compound; system; method; remark; shortest Zn–O bond [Å]; longest Zn–O bond [Å]; d_Zn-F [Å]; Zn–I bond length to the adsorbate [Å]
fluorinated wurtzite ZnO(101̄0) with 11.9 F per nm²; "surface Zn atom (bonded to 2 O and F, and to I of the adsorbate; 1.1 Å below the adsorbate-free surface's top heavy atom) beside reacted SiH2I2 (split into FH2ISi (with F from the slab, with no bond to the surface) and I (on Zn)), coverage 0.75 per nm²"; r2SCAN+rVV10; "the surface is metastable, as it has a lower form; other products may be lower"; 1.90; 2.08; 1.94; 2.58